LaCuNiGe2 [I-4m2], (100) surface, 4.2 Å film; PET-OMat-S (machine-learned potential); surface energy σ: 1.15 J/m2
trigonal Al2AgCo [P-3m1, no. 164], (10-10) slab, 9.8 Å thick layer; hybrid DFT (HSE06) (remark: doubtful: it includes the strain energy of another functional's geometry); surface energy σ: 0.85 J/m2
tetragonal Fe2Sr2BaO6 [I4/mmm, no. 139], (101) slab, 11.3 Å thick layer; DFT (r2SCAN) (remark: not the ground state); surface energy σ: 0.77 J/m2
tetragonal GaBa [I4/mmm, no. 139], (100) slab, 7.3 Å thick layer; rVV10+SOC (remark: doubtful: it includes the strain energy of another functional's geometry); surface energy σ: 0.71 J/m2
trigonal Nb2Ta2CN [P3m1, no. 156], (11-20) slab, 7.8 Å thick layer; PET-MAD-S 1.6 (machine-learned potential); surface energy σ: 3.25 J/m2
hexagonal Sn2Hf6Ge [P-62m, no. 189], (10-10) slab, 6.5 Å thick layer; hybrid DFT (HSE06) (remark: doubtful: it includes the strain energy of another functional's geometry); surface energy σ: 2.01 J/m2
cubic Ni3Rh [Pm-3m, no. 221], (111) slab, 6.2 Å thick layer; HSEsol (remark: doubtful: it includes the strain energy of another functional's geometry); surface energy σ: 1.52 J/m2
monoclinic AlAg2 [C2/c, no. 15], (001) slab, 11.5 Å thick layer; DFT (r2SCAN); surface energy σ: 0.88 J/m2
InGa3PSb3 [P1], (010) surface, 6.4 Å film; PET-OMAD-S (machine-learned potential); surface energy σ: 0.49 J/m2
orthorhombic Ag2GeTe3 [Cmc21, no. 36], (110) slab, 19.8 Å thick layer; hybrid DFT (HSE06); surface energy σ: 0.18 J/m2
TiCu3 [Pmmn], (100) surface, 8.5 Å film; PET-OMAD-S (machine-learned potential); surface energy σ: 1.91 J/m2
tetragonal IrNb4Ti4 [I4/mmm, no. 139], (110) slab, 13.6 Å thick layer; r2SCAN+SOC (remark: doubtful: it includes the strain energy of another functional's geometry); surface energy σ: 2.23 J/m2
tetragonal SnNi2Hf2 [P42/mnm, no. 136], (100) slab, 10.5 Å thick layer; hybrid DFT (HSE06) (remark: doubtful: it includes the strain energy of another functional's geometry); surface energy σ: 2.06 J/m2
IrAsTe [P213], (001) surface, 9.2 Å film; mBEEF (remark: doubtful: it includes the strain energy of another functional's geometry); surface energy σ: 1.10 J/m2
orthorhombic AlGaAsSb [Pmm2, no. 25], (010) slab, 14.6 Å thick layer; WC (remark: doubtful: it includes the strain energy of another functional's geometry); surface energy σ: 0.67 J/m2
orthorhombic K2RbCl3 [Immm, no. 71], (010) slab, 12.7 Å thick layer; TPSS (remark: doubtful: it includes the strain energy of another functional's geometry); surface energy σ: 0.08 J/m2
In4GaAs5 [I-4], (100) surface, 4.7 Å film; r2SCAN+SOC (remark: doubtful: it includes the strain energy of another functional's geometry); surface energy σ: 0.97 J/m2
rhombohedral Pt6Y2P [R-3m, no. 166], (0001) slab, 11.3 Å thick layer; r2SCAN+SOC (remark: doubtful: it includes the strain energy of another functional's geometry); surface energy σ: 1.08 J/m2
orthorhombic InRuZr [Cmcm, no. 63], (001) slab, 11.0 Å thick layer; DFT (r2SCAN); surface energy σ: 1.67 J/m2
AgCu [P4/nmm], (100) surface, 4.3 Å film; vdW-DF-C09 (remark: doubtful: it includes the strain energy of another functional's geometry); surface energy σ: 1.84 J/m2
TbB6 [Pm-3m], (111) surface, 7.1 Å film; PBEsol+SOC; surface energy σ: 1.80 J/m2
hexagonal VHf6As2 [P-62m, no. 189], (10-10) slab, 12.7 Å thick layer; PET-MAD-S 1.6 (machine-learned potential); surface energy σ: 1.64 J/m2
rhombohedral ZnPdF6 [R-3, no. 148], (11-20) slab, 10.0 Å thick layer; PET-OMat-S+D3(BJ) (machine-learned potential); surface energy σ: 0.81 J/m2
NiHfAs2 [P4/nmm], (100) surface, 3.8 Å film; r2SCAN+rVV10; surface energy σ: 1.18 J/m2
tetragonal Cr8V [I4/mmm, no. 139], (100) slab, 8.5 Å thick layer; r2SCAN+rVV10 (remark: doubtful: it includes the strain energy of another functional's geometry); surface energy σ: 4.38 J/m2
La2YSc [R3m], (11-20) surface, 5.3 Å film; BLYP (remark: doubtful: it includes the strain energy of another functional's geometry); surface energy σ: 0.79 J/m2
tetragonal AgHfGe2 [P4/nmm, no. 129], (101) slab, 3.6 Å thick layer; DFT (r2SCAN); surface energy σ: 1.41 J/m2
CsCuF3 [I4/mcm], (100) surface, 6.5 Å film; DFT (r2SCAN); surface energy σ: 0.29 J/m2
cubic AlCuRhSc [F-43m, no. 216], (110) slab, 6.5 Å thick layer; SG4 (remark: doubtful: it includes the strain energy of another functional's geometry); surface energy σ: 1.60 J/m2
orthorhombic Al2Ru3B2 [Cmmm, no. 65], (100) slab, 4.5 Å thick layer; DFT (PBEsol); surface energy σ: 3.10 J/m2
monoclinic Ba6O5F [C2/m, no. 12], (010) slab, 5.8 Å thick layer; HISS (remark: doubtful: it includes the strain energy of another functional's geometry); surface energy σ: 1.13 J/m2
ZrTaC2 [Pmmn], (010) surface, 9.1 Å film; optB88-vdW (remark: doubtful: it includes the strain energy of another functional's geometry); surface energy σ: 1.73 J/m2